Si on C's site next to interstitial H in 4H-SiC (P63mc) (4H polytype, charge 0, spin 1/2, on the hexagonal site of C, about Cs symmetry, nucleus: C with 4 Si at 1.87 to 1.89 Å, 3.61 Å from the atom with the most spin) was studied in HSE06 (remark: this charge is never the stable one), where its isotropic ¹³C hyperfine coupling constant equals 40.6 MHz, its dipolar ¹³C hyperfine coupling constant T (A∥ = a_iso + 2T) equals 4.07 MHz, its Voronoi spin population of the atom equals 0.044 electrons, its l = 0 projected spin population in the atom's PAW sphere equals 0.006 electrons and its integrated p spin density inside the atomic PAW sphere equals 0.022 electrons.
Within r2SCAN on HSE06 geometries, substitutional chlorine in carbon (Fd-3m, no. 227) (charge -2, spin 1/2, about Cs symmetry, nucleus: C with 4 C at 1.53 to 1.55 Å, 2.34 Å from the atom with the most spin, mean of 2 alike) (remark: in a test radical the isotropic part was over 25% off the all-electron value) is found to have an isotropic ¹³C hyperfine coupling constant of 39.6 MHz and a dipolar ¹³C hyperfine coupling constant T (A∥ = a_iso + 2T) of 2.62 MHz.